Calculated properties

Crystal & Space group & Case & Theory & Remark & Result \\
\hline
Bi$_{4}$S$_{3}$Te$_{3}$(010) & No. 8 & t$_{film}$ = 6.3 Å & DFT-PBEsol & doubtful: the cell's symmetry or starting geometry may have kept it from a lower structure & average nearest-neighbour interatomic distance 2.720 angstrom; slab thickness between the outermost nuclei 7.430 angstrom; shortest interatomic contact 2.462 angstrom \\
CdZnNCl(11$\bar{2}$0) & No. 160 & t$_{film}$ = 5.2 Å & DFT-PBEsol & - & average nearest-neighbour interatomic distance 2.059 angstrom; slab thickness between the outermost nuclei 4.300 angstrom; shortest interatomic contact 1.828 angstrom \\
wurtzite ZnS(11$\bar{2}$0) & - & t$_{film}$ = 5.8 Å & DFT-PBE & - & average nearest-neighbour interatomic distance 2.292 angstrom; slab thickness between the outermost nuclei 4.061 angstrom; shortest interatomic contact 2.262 angstrom \\
LiAlSi(001) & No. 129 & t$_{film}$ = 13.2 Å & DFT-PBEsol & - & average nearest-neighbour interatomic distance 2.620 angstrom; slab thickness between the outermost nuclei 11.07 angstrom; shortest interatomic contact 2.543 angstrom \\
ZrTiN$_{2}$(11$\bar{2}$0) & No. 187 & t$_{film}$ = 9.1 Å & DFT-PBEsol & - & average nearest-neighbour interatomic distance 2.080 angstrom; slab thickness between the outermost nuclei 7.726 angstrom; shortest interatomic contact 1.962 angstrom \\
TiSnSe$_{4}$ & No. 10 & 2D form, 4 ML & PBE+D3(BJ) & - & average nearest-neighbour interatomic distance 2.592 angstrom; out-of-plane distance between the outermost atoms 20.94 angstrom; mean interlayer distance 5.924 angstrom \\
HfTiO4 & C2 & (100) surface, 7.3 Å film & DFT-PBEsol & - & average nearest-neighbour interatomic distance 1.874 angstrom; slab thickness between the outermost nuclei 6.670 angstrom; shortest interatomic contact 1.789 angstrom \\
Ga$_{6}$Te$_{2}$SeS$_{3}$ & - & 2D form & DFT-PBE & - & average nearest-neighbour interatomic distance 2.443 angstrom; out-of-plane distance between the outermost atoms 5.357 angstrom; a-axis length 7.698 angstrom; length of lattice vector b 10.09 angstrom; average distance between Se and its 3 nearest neighbours 2.508 angstrom; average distance between S and its 3 nearest neighbours 2.399 angstrom \\
Hf2ZrS6 & C2/m & sheet, 2 layers & PBE+D3(BJ) & - & average nearest-neighbour interatomic distance 2.545 angstrom; out-of-plane distance between the outermost atoms 8.697 angstrom; mean interlayer distance 5.776 angstrom \\
hexagonal LaLi$_4$Rb (11-20) surface & P6/mmm & t$_{film}$ = 7.8 Å & DFT-PBEsol & - & average nearest-neighbour interatomic distance 3.189 angstrom; slab thickness between the outermost nuclei 6.166 angstrom; shortest interatomic contact 2.898 angstrom \\
eta-AuSn4 & Ccce & (001) surface, 12.9 Å film & DFT-PBEsol & - & average nearest-neighbour interatomic distance 2.777 angstrom; slab thickness between the outermost nuclei 11.52 angstrom; shortest interatomic contact 2.697 angstrom \\
AuCd(11$\bar{2}$0) & No. 187 & t$_{film}$ = 6.1 Å & DFT-PBEsol & - & average nearest-neighbour interatomic distance 2.689 angstrom; slab thickness between the outermost nuclei 4.694 angstrom; shortest interatomic contact 2.603 angstrom \\
Ge$_{2}$SeTe(010) & No. 8 & t$_{film}$ = 6.1 Å & DFT-r2SCAN & - & average nearest-neighbour interatomic distance 2.538 angstrom; slab thickness between the outermost nuclei 4.143 angstrom; shortest interatomic contact 2.315 angstrom \\
C49 TiSi2 & Cmcm & (001) surface, 7.2 Å film & DFT-PBE & - & average nearest-neighbour interatomic distance 2.470 angstrom; slab thickness between the outermost nuclei 5.587 angstrom; shortest interatomic contact 2.380 angstrom \\
TiTaSi$_{4}$(010) & No. 38 & t$_{film}$ = 7.1 Å & DFT-PBEsol & - & average nearest-neighbour interatomic distance 2.468 angstrom; slab thickness between the outermost nuclei 5.809 angstrom; shortest interatomic contact 2.369 angstrom \\
CrPSe$_{4}$ & No. 12 & 2D form, 1 ML & rev-vdW-DF2 & - & average nearest-neighbour interatomic distance 2.286 angstrom; out-of-plane distance between the outermost atoms 3.860 angstrom; a-axis length 7.538 angstrom; length of lattice vector b 11.60 angstrom \\
BiSbTe3 & Cm & sheet, 2 layers & PBE+D3(BJ) & - & average nearest-neighbour interatomic distance 3.045 angstrom; out-of-plane distance between the outermost atoms 17.72 angstrom; mean interlayer distance 10.13 angstrom \\
YSc$_{2}$N$_{3}$(10$\bar{1}$0) & No. 164 & t$_{film}$ = 8.5 Å & DFT-PBEsol & - & average nearest-neighbour interatomic distance 2.090 angstrom; slab thickness between the outermost nuclei 6.951 angstrom; shortest interatomic contact 1.979 angstrom \\
Mg$_{2}$HgZnTe$_{4}$(11$\bar{2}$0) & No. 160 & t$_{film}$ = 4.6 Å & DFT-PBE & - & average nearest-neighbour interatomic distance 2.701 angstrom; slab thickness between the outermost nuclei 2.993 angstrom; shortest interatomic contact 2.600 angstrom \\
Ca2PI & R-3m & (11-20) surface, 4.3 Å film & DFT-r2SCAN & - & average nearest-neighbour interatomic distance 2.810 angstrom; slab thickness between the outermost nuclei 2.675 angstrom; shortest interatomic contact 2.697 angstrom \\
WSSe & No. 8 & 2D form, 2 ML & PBE+D3(BJ) & - & average nearest-neighbour interatomic distance 2.451 angstrom; out-of-plane distance between the outermost atoms 9.619 angstrom; mean interlayer distance 6.221 angstrom \\
Zn$_{5}$S$_{2}$Se$_{2}$Te(100) & No. 119 & t$_{film}$ = 6.1 Å & DFT-PBE & - & average nearest-neighbour interatomic distance 2.400 angstrom; slab thickness between the outermost nuclei 4.725 angstrom; shortest interatomic contact 2.318 angstrom \\
AgBiSCl$_{2}$(100) & No. 63 & t$_{film}$ = 4.0 Å & DFT-PBEsol & - & average nearest-neighbour interatomic distance 2.511 angstrom; slab thickness between the outermost nuclei 2.970 angstrom; shortest interatomic contact 2.379 angstrom \\
HfZrN$_{2}$(110) & No. 123 & t$_{film}$ = 9.1 Å & DFT-PBE & - & average nearest-neighbour interatomic distance 2.219 angstrom; slab thickness between the outermost nuclei 7.012 angstrom; shortest interatomic contact 2.139 angstrom \\
NaSrP(10$\bar{1}$0) & No. 189 & t$_{film}$ = 20.0 Å & DFT-PBE & - & average nearest-neighbour interatomic distance 2.975 angstrom; slab thickness between the outermost nuclei 18.71 angstrom; shortest interatomic contact 2.828 angstrom \\
Ga$_{3}$AlPAs$_{3}$(010) & No. 8 & t$_{film}$ = 4.0 Å & DFT-r2SCAN & - & average nearest-neighbour interatomic distance 2.346 angstrom; slab thickness between the outermost nuclei 2.557 angstrom; shortest interatomic contact 2.283 angstrom \\
CuSnO$_{2}$(100) & No. 107 & t$_{film}$ = 7.7 Å & DFT-PBEsol & - & average nearest-neighbour interatomic distance 2.001 angstrom; slab thickness between the outermost nuclei 6.130 angstrom; shortest interatomic contact 1.928 angstrom \\
HfOs$_{2}$ Laves phase(10$\bar{1}$0) & - & t$_{film}$ = 13.5 Å & DFT-PBE & - & average nearest-neighbour interatomic distance 2.660 angstrom; slab thickness between the outermost nuclei 12.10 angstrom; shortest interatomic contact 2.401 angstrom \\
CoNi3B2 & Fmm2 & (110) surface, 7.2 Å film & DFT-PBEsol & - & average nearest-neighbour interatomic distance 2.019 angstrom; slab thickness between the outermost nuclei 6.326 angstrom; shortest interatomic contact 1.972 angstrom \\
CaGa(100) & No. 63 & t$_{film}$ = 7.9 Å & DFT-PBEsol & - & average nearest-neighbour interatomic distance 2.841 angstrom; slab thickness between the outermost nuclei 6.054 angstrom; shortest interatomic contact 2.585 angstrom \\
Li & Im-3m & (110) surface, 14.6 Å film & DFT-PBE & - & average nearest-neighbour interatomic distance 2.921 angstrom; slab thickness between the outermost nuclei 11.95 angstrom; shortest interatomic contact 2.895 angstrom \\
Mg3Sc & Pm-3m & (111) surface, 10.3 Å film & DFT-PBEsol & - & average nearest-neighbour interatomic distance 3.072 angstrom; slab thickness between the outermost nuclei 7.840 angstrom; shortest interatomic contact 3.064 angstrom \\